First-principles data

* a-InGaZnO4, Zn atom (bonded to 3 O; to 4 O without the defect; 2.50 Å from the defect) at an O vacancy (charge 0; the missing O was bonded to 2 In, 1 Ga and 1 Zn; nearest metals Ga at 1.4 Å, In at 2.0 Å, Zn at 2.5 Å, In at 2.7 Å and Zn at 3.2 Å): r²SCAN (remark: such values missed their lab check; a learned potential made the glass) C_Q(⁶⁷Zn) 46.0 MHz, quadrupolar asymmetry parameter ηQ 0.85